Simulation summary

According to DFT (PBE), the vanadium silicide VSi [Cmmm] has a density of states within about 0.2 eV of the Fermi level of 0.727 states/eV per atom and a mean Fermi velocity of 4.507 10⁵ m/s.

At the PET-OMat-S (machine-learned potential) level, PbSiGe2 [Cm] (P1 order with 50% unlike pairs) shows an energy relative to the Cm order of 44.67 meV/atom.